reaction Al(N(CH3)2)2(iPr-amd)* → Al(N(CH3)2)2* + iPr-amd* on Al-terminated θ-CuAl2(001), iPr-amd: N,N'-diisopropylacetamidinate by harmonic transition-state theory on optB88-vdW//rev-vdW-DF2 (remark: the same calculation in rev-vdW-DF2 missed its lab check on barriers; the surface itself rearranges; a much lower path may exist; DFT didn't follow the whole path) => decadic logarithm of the forward rate coefficient in s⁻¹ at 200 °C -9.0, decadic logarithm of the forward rate coefficient in s⁻¹ at 300 °C -5.1, decadic logarithm of the forward rate coefficient in s⁻¹ at 400 °C -2.3, log10 of the reverse rate constant in s⁻¹ at 300 °C, per site at unit coverages -8.6, reactive sticking coefficient at 300 °C (log10) -7.7
Cl⁻ + Mo(CO)⁺ ion-pair channel of gas-phase MoCl(CO) under electron impact by CCSD(T)//ωB97X-D3(BJ) (remark: not checked against measurements) => E_th (thermochemical, 0 K) 7.58 eV
an antiparallel bilayer of ZrSe2 in AbC AcB stacking, under a vertical pressure of 1 GPa, sites lettered from the bottom, anions in capitals by optB86b-vdW (remark: not checked against measurements; sensitive to the choice of valence shells) => interlayer separation measured between the facing planes of atoms 2.942 Å
zinc-blende indium phosphide, Zr_In defect by r2SCAN+rVV10 => d_NN(Zr–P) at q = +1 2.55 Å, zirconium displacement from the lattice site in the +1 charge state 0.10 Å, d_NN(Zr–P) at q = 0 2.53 Å, zirconium displacement from the lattice site in the 0 charge state 0.07 Å
single Cs atom on freestanding monolayer 1H-WS₂ with a V_W defect by HSE06+rVV10 on r2SCAN+rVV10 geometries (remark: the same calculation in r2SCAN+rVV10 missed its lab check) => binding energy at the global-minimum site with respect to the free atom, positive if bound 3.67 eV, transition-state energy for penetration relative to the free atom 1.90 eV, energy of the most strongly bound site measured from the adatom state on the pristine sheet -2.03 eV, ΔE_TS for passing through the sheet (ref. adatom on pristine sheet) 3.54 eV
Si(111), with one H on each top Si atom, after replacing 5.2 H per nm² by F, reaction H(surface) + HF(g) → F(surface) + H2(g), 1.15 nm² cell by r2SCAN+rVV10 (remark: this method missed its lab check on metals) => mean energy change of the reaction on going from zero to this coverage -1.00 eV, ΔE_r averaged over the coverage interval starting at 2.6 nm⁻² and ending at this coverage -0.98 eV
gas-phase reaction Al(C2H5)3 → Al(C2H5)2(CH2) + CH3 by a collision-limit estimate on CCSD(T)//PBE0-D3(BJ) with Lindemann falloff (remark: not checked against measurements) => log10 of the upper-bound rate coefficient in s⁻¹ (300 °C, 100 Pa N₂ buffer gas) -11.5
Si_Ir in IrSi(011) (Si termination, depth 0.6 Å), b < a < c setting, Si relaxes off-site by r2SCAN+rVV10 on rescaled rev-vdW-DF2 geometries (remark: the same calculation in rev-vdW-DF2 missed its lab check on pure metals; metastable, as the impurity lies lower away from the site; reference state: a whole plane shifted sideways, so it may depend on the slab's size) => energy of the impurity at this site relative to the same kind of site 3.5 Å deep (negative means more stable here) -0.61 eV
SrHg2 (space group P6/mmm), r2SCAN structure by DFT-PBEsol (remark: the lattice has imaginary phonons at 295 K in one or more functionals) => Fermi velocity averaged over the Fermi surface 6.91 ×10⁵ m/s
surface reaction CH₃C(O)₂N_ads → CH₃C(O)O_ads + N_ads on single-crystal Cu(111) by harmonic transition-state theory on r2SCAN+rVV10//rev-vdW-DF2 (remark: the same calculation in rev-vdW-DF2 missed its lab check on barriers) => decadic logarithm of the forward rate coefficient in s⁻¹ at 200 °C 9.9, decadic logarithm of the forward rate coefficient in s⁻¹ at 300 °C 10.5, decadic logarithm of the forward rate coefficient in s⁻¹ at 400 °C 11.0, log10 of the reverse rate constant in s⁻¹ at 300 °C, per site at unit coverages 1.8
a free-standing (011) film of 8 cation layers cut from polar orthorhombic (Pca21) ZrO2, polar axis c, at -1.5% biaxial strain, with 1 × (OH⁻ added on the positive face and H⁺ added on the negative face) per 37 Å² cell by LDA on r2SCAN+rVV10 geometries (remark: not checked against measurements) => surface energy σ (mean of both faces, relative to the equally strained crystal and free H2O at 0 K) 1.19 J m-2, energy relative to the bulk monoclinic (P21/c) phase without strain and free H2O at 0 K 376.0 meV per cation, ΔE_bulk of the parent crystal at the same strain vs. the strain-free m-phase (P21/c) 34.3 meV per cation
gas-phase DEA pathway of Ni(C₂H₄)(CO)₂ with Ni(C₂H₄)(CO)⁻ as the ionic fragment and CO as the neutral fragment by ωB97M-V//ωB97X-D3(BJ) (remark: not checked against measurements; the double hybrid and the other functionals disagree) => E_th (thermochemical, 0 K) 1.12 eV
HfIr₃B₄ (space group P6₃/m), cell and coordinates from the r²SCAN meta-GGA by DFT-PBEsol => Fermi velocity averaged over the Fermi surface 3.67 ×10⁵ m/s
SiO2 on the polar faces of 4H-SiC, C atom (bonded to 4 Si at 1.85 to 1.88 Å; 4.0 Å into the 4H-SiC from the interface at the Si face (0001) of 4H-SiC) in a stack by HSE06 ΔSCF (remark: atoms' shifts narrowly missed their lab check; one small model of the interface) => carbon 1s binding energy minus its average over the interior of the 4H-SiC -0.30 eV
bare Cu(111) versus methylated amorphous SiO₂ (a model of SiOCH), with 2.8 Si-CH₃ and 1.4 OH per nm², initial uptake of bis(ethylcyclopentadienyl)ruthenium after the inhibitor benzenethiol (100 Pa; a layer with a one-molecule gap in each cell wherever it stays), 10 Pa precursor partial pressure by transition-state theory on rev-vdW-DF2//r2SCAN+rVV10 (no better than guessing on published processes) (remark: this method missed its lab check on sticking probabilities; first steps on ideal surfaces, not a film's selectivity; one patch of a glass that a learned potential made; the slab may have a lower form; this approach missed its lab check on selectivity; uptake on Cu(111) may be too high; uptake on SiOCH may be too high) => log10 of the Cu(111)/SiOCH uptake rate ratio at 250 °C -9.2
single oxygen vacancy flanked by 2 N that substitute for 2 O, near the interface of amorphous HfO₂ on amorphous InGaZn₄O₇, within non-crystalline HfO₂, 0.2 Å from interface no. 1 by DFT-HSE06 (remark: one site in one model; the defect moves or rebonds away from this site; this method missed its lab check) => one third of the trace of the 14N hyperfine tensor A, atom with the most spin, charge state +3 19.6 MHz
wurtzite gallium nitride, Nb_Ga defect, q = +2 by DFT-HSE06 (remark: from a small supercell, whose images affect the defect strongly) => radial distance R of the 4 nearest N atoms from Nb 1.94 Å, harmonic niobium–nitrogen stretch constant for the 4 closest nitrogen atoms 16.7 eV/Å²
low-density amorphous InGaZnO₄ (5.53 g/cm³), O atom (neighbours Ga at 1.80 Å (which has 4 O), Zn at 2.06 Å (4 O), In at 2.17 Å (6 O)), defect-free, melt-quenched sample 1 by HSE06 ΔSCF on r2SCAN geometries (remark: not checked against measurements; a learned potential made the glass) => O 1s chemical shift in binding energy, referenced to the average of all O sites in the defect-free film 0.01 eV
rhodium aluminide (RhAl) (space group Pm3̄m), freestanding 1.04 nm (100) film, 7-layer slab, Al-terminated on both sides by PBEsol on rescaled r2SCAN geometries (remark: not checked against measurements; the relaxation wasn't fully converged) => energy per atom relative to the bulk crystal at 0 K (excess atoms referenced to Al metal) 0.275 eV per atom, E_excess/A_nominal at 0 K (surplus atoms vs. metallic Al) 1.75 J m-2
a rearranged form of bare monoclinic HfO2(001), after replacing 11.4 O per nm² by 2 F each, 1.05 nm² cell by r2SCAN+rVV10 (remark: a rebuilt layer, which a real surface needn't reach; from a provisional projection) => pre-modification mean ICOHP of the back bonds to O that survive, at surface Hf that becomes bonded to 2 added F -4.55 eV, bond-averaged ICOHP for intact back bonds from surface Hf with 2 added F to neighboring O, after modification -4.69 eV
interstitial H in amorphous Sn-Zn-O with an Sn/Zn atomic ratio of 1/2, charge state -1, H bonded to two Zn atoms (1.60 and 1.70 Å), closest O 2.36 Å away from H by DFT-r2SCAN (remark: a learned potential made the glass; this method's wavenumbers just missed their lab check) => largest harmonic wavenumber of the hydrogen vibrations 1808 cm⁻¹, Bader charge of H -0.42 e
GeAsSe (space group Pnna), Niᵢ defect by DD-RSH-CAM (remark: a lower state may be missing; a further charge may be stable; this method missed its lab check) => most positive thermodynamically stable charge state 2 e, lower limit of the stable charge states 0.00 e
polar Pca2₁ phase of ZrO₂ with 3.12 cat.% Ba and compensating vacancies on 1.56% of O sites, -2% biaxial strain relative to the polar phase's (111) plane, lowest-energy orientation for this phase, one Zr₃₁BaO₆₃ SQS cell by r2SCAN+rVV10 (remark: not checked against measurements) => shortest edge length of the pseudo-cubic unit cell 5.025 Å, intermediate pseudocubic lattice constant 5.070 Å, largest of the three pseudocubic cell lengths 5.245 Å
triply Si-backbonded Si dangling-bond defect with additional H close to where HfO₂ meets the (001) face of silicon, 0.6 Å below the upper HfO₂/Si(001) interface (interface 1), in the Si by HISS (remark: one site in one model; shallow levels aren't counted; a lower structure may be missing) => equilibrium charge state for any Fermi level position in the Si gap 0.00 e